Crystal	Symmetry	Method	Remark	Energy of formation [eV per atom]
sodium phosphanide (NaPH2)	Imm2	DFT-PBEsol	-	-0.19
ordered TiPtSn0.25Si0.75	I-42m	hybrid DFT (HSE06)	doubtful: it includes the strain energy of another functional's geometry	-1.07
Li2BaSbP	I4mm	DFT (r2SCAN)	-	-0.94
Zr3GaN	Cmcm	optPBE-vdW	-	-1.12
GaAl5NAs5	P3m1	DFT (LDA)	-	-0.47
ordered Cs2NaAs0.5P0.5	P-6m2	DFT-PBEsol	-	-0.30
FrRb2Ag3Bi2	R-3m	DFT-PBEsol	-	-0.23
MgGeSe2	R-3m	DFT-PBEsol	-	-0.71
LiAgZnSiSe3Te	P1	r2SCAN+SOC	-	-0.62
ordered In0.5Ga2.5BN4	R3m	MACE-MPA-0 (machine-learned potential)	-	-0.31
ScAlCO	P63mc	DFT (LDA)	doubtful: it includes the strain energy of another functional's geometry	-1.91
CdInPS	R3m	vdW-DF2	-	-0.49
Y5Zn	P4/mmm	DFT-PBEsol	-	-0.10
Au6Pd	P4/mmm	r2SCAN+rVV10	-	0.01
Rb4MgP2	R-3m	WC	doubtful: it includes the strain energy of another functional's geometry	-0.31
ScTiZn	P4/nmm	PBEsol+SOC	doubtful: it includes the strain energy of another functional's geometry	-0.19
VCu3	Fm-3m	hybrid DFT (HSE06)	-	0.26
ordered Cd0.25Zn0.75Te0.75S0.25	Amm2	PET-MAD-S 1.6 (machine-learned potential)	-	-0.66
ordered Hf0.5Zr0.5B2	Immm	DFT-PBEsol	-	-1.08
ZrSn3O8	Pmmm	DFT-PBEsol	-	-2.16
ordered Zn1.5Cd0.5As2O7	P1	hybrid DFT (HSE06)	-	-1.38
PtRu3	Pm-3m	DFT (LDA)	-	0.06
ZrV5Ga2N2	Amm2	DFT (r2SCAN)	-	-0.78
ZrSe	Cmcm	rev-vdW-DF2	-	-1.37
Y3LuB4	Cm	DFT-PBEsol	-	-0.43
Al5N2AsSb2	R3m	hybrid DFT (HSE06)	-	-0.29
GaBP2	P-4m2	rSCAN	-	-0.27
Ca6Cu2AuBi3	Immm	r2SCAN+SOC	doubtful: it includes the strain energy of another functional's geometry	-0.64
ordered AlAs0.25Sb0.75	P3m1	DFT-PBEsol	-	-0.16
In4BP5	R3m	PET-OMat-S (machine-learned potential)	-	0.00
HfPtSi	Imm2	DFT-PBEsol	-	-1.11
Ta2Pd	Fmmm	optB88-vdW	-	-0.24